First-principles data

C40 CrSi2 (P6222), (0001) slab, 6.3 Å film
functional: rSCAN
remark: doubtful: it includes the strain energy of another functional's geometry
surface energy: 2.0 J/m²

PtAu4 (I4/m), (101) slab, 6.9 Å film
functional: EAM (force field)
surface energy: 0.7 J/m²

NbVMo2B4 (Amm2), (010) slab, 4.7 Å film
functional: HSE06
remark: doubtful: it includes the strain energy of another functional's geometry
surface energy: 4.2 J/m²

Ag2SiTe3 (Cmc21), (010) slab, 11.4 Å film
functional: PBEsol
surface energy: 0.2 J/m²

HfNbMn2 (Fm-3m), (110) slab, 6.5 Å film
functional: PBEsol
surface energy: 2.6 J/m²

CsCl-type USb, (110) slab, 15.6 Å film
functional: PBEsol+SOC
surface energy: 0.9 J/m²

VNiGe (P21/m), (010) slab, 4.0 Å film
functional: r2SCAN+rVV10
surface energy: 2.3 J/m²

TiVAs (P4/nmm), (100) surface, 7.1 Å film
functional: PBEsol
surface energy: 2.2 J/m²